Computed values

Compound	Symmetry	Theory	Mean Nb–neighbor distance (6 nearest neighbors) [angstrom]
SrGaNbO5	C2/c	hybrid DFT (HSE06)	1.974